HSE06+BSE run on GeSiO4 (Cmmm, No. 65) finished: refractive index at 589 nm with excitons = 1.950
PBEsol run on intermetallic TiPtCu2 (Cmcm, No. 63) finished: volume = 13.3 Å³ per atom